When S-covered Mo(100) at a coverage of 10.1 S atoms/nm², starting from the clean surface (0.79 nm² slab cell) is calculated with r²SCAN+rVV10 (remark: r2SCAN+rVV10's magnetism here may be an artefact), the back bonds broken per computational cell is 0.0.